Computed values

Within r²SCAN, the (120) surface of Ba5SbI4 (I4/m) is found to have a surface energy of 0.33 J/m^2. The (102) surface of Sc2Hf3Ge4 (P21/c) was studied in r²SCAN, where its surface energy equals 1.67 J/m^2. The (120) surface of Hf5VSi4 (P4/m) was studied in r²SCAN, where its surface energy equals 2.36 J/m^2. Within r²SCAN, a (001)-oriented surface of Hf3GaN (Cmcm) is found to have a surface energy of 2.20 J/m^2. Within r2SCAN+rVV10, the (102) surface of In4As3Te (I-42m) is found to have a surface energy of 0.49 J/m^2. Within r²SCAN, the (110) surface of RbHfF5 (Cmce) is found to have a surface energy of 0.33 J/m^2. The (01-15) surface of ScHf2NbCo8 (R3m) (no spin) was studied in GGA-PBEsol, where its surface energy equals 2.74 J/m^2. Within r²SCAN, the (1-10) surface of Al11O15N (P1) (remark: may be polar) is found to have a surface energy of 1.72 J/m^2.